Simulation summary

r2SCAN+rVV10 predicts that the reaction W(CO)6 → W(CO)5* + CO* (dissociative adsorption) on bare Ir(111) (1.02 nm² cell) (remark: other bonds change too) has a QTAIM (Bader) charge of the reacting W atom at the transition state of 1.55 e and a QTAIM (Bader) charge of the reacting C atom at the transition state of 0.82 e.